Computed values

Ti3Mo5N8 (space group Pmm2) was studied in PET-MAD-S 1.6 (machine-learned potential), where its ΔHf equals -1.0 eV/atom.

Within SevenNet-0 (machine-learned potential), trigonal TaSi3C4 (space group P3m1) is found to have a Voigt–Reuss–Hill shear modulus of 94.06 GPa, a VRH-averaged elastic modulus E of 244.1 GPa, a second-order elastic constant C11 of 335.3 GPa, a second-order elastic constant C12 of 131.9 GPa, a second-order elastic constant C13 of 121.8 GPa and a second-order elastic constant C33 of 389.2 GPa.

rhombohedral magnesium calcium mercury oxide (Mg2CaHgO4) (space group R3m) (at 5 GPa) was studied in r2SCAN+D3(BJ), where its me* equals 0.45 m₀.

Within r2SCAN meta-GGA, B2 MnNi (space group Pm-3m) (+2.4% biaxial strain in the (110) plane) (remark: not the ground state) is found to have a DOS within ~0.4 eV of EF of 0.578 states/eV per atom, a max. atomic spin moment ms of 3.903 μ_B, a strain energy Es of 10.01 meV/atom and an average in-plane stress (tensile positive) of 5.414 GPa.

Within DFT (PBE), orthorhombic scandium lead tantalum oxide (ScPb2TaO6) (space group Amm2) is found to have a hole effective mass (harmonic mean over directions) of 0.627 m₀.

OsCo (space group Pm-3m) was studied in PW91, where its magnetic moment per atom equals 0.7 μ_B/atom.

Within DFT (PBEsol), Mn2OSe (space group R-3m) is found to have a magnetic moment per atom of 2.0 μ_B/atom.

Within r2SCAN meta-GGA, monoclinic hafnium zirconium titanium nitride (Hf2ZrTi2N5) (space group Cm) (remark: doubtful: it includes the strain energy of another functional's geometry) is found to have a ΔHf of -2.0 eV/atom.

Within PET-OMAD-S (machine-learned potential), rhombohedral zinc silicon nitride (space group R3m) (+1.5% (10-10) biaxial strain) is found to have an average volume per atom of 11 Å³ per atom.

Within DFT (PBEsol), hexagonal ruthenium monosilicide (space group P63/mmc) is found to have an average volume per atom of 14 Å³ per atom.

Within PET-OMAD-S (machine-learned potential), monoclinic tantalum hafnium tungsten carbide (Ta2HfW2C5) (space group C2/m) is found to have a lowest q = 0 optical phonon frequency ν_opt (minus sign if imaginary) of 88.28 cm⁻¹.

corundum (aluminium oxide) was studied in vdW-DF, where its computed Eg^dir equals 5.883 eV. Measurements on Al2O3 (R-3c) find a band gap of 9.0 eV (sapphire).